Computed values

Ba2ZnTe2F2 (P-4m2) by PBEsol+D3 => mean atomic volume 26 A^3/atom
Mn2N (dimanganese nitride) (P63/mmc), +3.6% (0001) biaxial strain by PBEsol+DMFT => maximum long-time d-shell magnetic moment in the paramagnetic phase 0.503 μB, maximum equal-time d-shell moment 2.110 μB, quasiparticle mass enhancement 1.645
Zn6S5Se (C2/m) by r2SCAN => enthalpy of formation -0.7 eV atom⁻¹
AgCu5 (Pmmm) by PBEsol (remark: without LO-TO splitting) => ω_max(Γ) 247 cm⁻¹